Calculated properties

At the DFT (r2SCAN) level, Zr6VBi2 in No. 189 shows a volume of 23 Å³/atom.
At the DFT (r2SCAN) level, Y2Co2SnSiC in No. 8 shows a volume of 17 Å³/atom.
At the r2SCAN+U shifted to the HSE06 gap level, ZnCo3O7 in No. 148 shows a refractive index at 589 nm (across c) of 3.37 and a refractive index at 589 nm (along c) of 2.67.
At the DFT (r2SCAN) level, Co2Sn3 in No. 194 shows a volume of 19 Å³/atom.
At the r2SCAN+U level, CsUF6 (caesium hexafluorouranate(V)) in No. 148 shows an electrons per atom (filled shells, Cs 5p) of 6.0, a band centre from the valence band top (filled shells, Cs 5p) of -5.75 eV, an electrons per atom (filled shells, U 6d) of 1.3, a band centre from the valence band top (filled shells, U 6d) of -4.35 eV, an electrons per atom (filled shells, U 5f) of 2.4 and a band centre from the valence band top (filled shells, U 5f) of -1.99 eV.
At the DFT (r2SCAN) level, Co2Sn3Se3 in R-3 shows a bulk over shear modulus of 1.48, a longitudinal sound speed of 4.93 km/s, a transverse sound speed of 2.94 km/s, a mean sound speed of 3.25 km/s, a Debye temperature of 352 K and a minimum lattice thermal conductivity of 0.80 W/(m K).
At the r2SCAN+rVV10 level, Bi2HfS5 in No. 63 shows a volume of 28 Å³/atom.
At the DFT (r2SCAN) level, Ag2Al3 in No. 1 shows an absorption of a small sphere in water (400 to 700 nm) of 9.4 μm²/μm³ and an absorption of a small sphere in water (700 to 1350 nm) of 1.8 μm²/μm³.